Simulation summary

[HSE06] CsTiO6I (space group #149): lattice parameter along the a axis = 5.174 angstrom, lattice constant c = 6.800 angstrom, ρ = 4.252 g/cm³, ⟨d_NN⟩ = 2.020 angstrom, shortest interatomic contact = 1.875 angstrom
[r2SCAN] Yb4Os7Ge6 (space group #229), La-on-Yb substitution, sublattice concentration 1/8: lattice parameter along the a axis = 8.308 angstrom, change in cell volume per atom = 1.442 %
[HSE06] tetragonal BaTiO3 (space group P4mm), Sr substituting for Ba, 25% Sr: lattice parameter along the a axis = 3.936 angstrom, lattice constant c = 4.079 angstrom, mean distance between the dopant and its 12 nearest neighbours = 2.804 angstrom, change in cell volume per atom = -2.049 %
[r2SCAN+D3(BJ)] Hf3TiS4Se4 (space group #164), Br-on-S substitution (site 2 of 2), sublattice concentration 1/12: lattice parameter along the a axis = 3.642 angstrom, lattice constant c = 24.17 angstrom, mean distance between the dopant and its 3 nearest neighbours = 2.807 angstrom, change in cell volume per atom = 0.622 %
[rVV10] RbO8 (space group #2): lattice parameter along the a axis = 5.201 angstrom, lattice parameter b = 5.279 angstrom, lattice constant c = 5.454 angstrom
[r2SCAN] ordered Hf0.875Ti0.125C (space group #123): lattice parameter along the a axis = 4.611 angstrom, lattice constant c = 9.206 angstrom
[r2SCAN] Pt2AuZn7 (space group #156): lattice parameter along the a axis = 4.288 angstrom, lattice constant c = 10.20 angstrom
[r2SCAN+rVV10] Mo3ReS4Se4 (space group #44), Sc-on-Mo substitution (next to 4 S and 2 Se), sublattice concentration 1/6: lattice parameter along the a axis = 3.267 angstrom, lattice parameter b = 25.32 angstrom, lattice constant c = 5.669 angstrom, mean distance between the dopant and its 6 nearest neighbours = 2.522 angstrom, change in cell volume per atom = 1.361 %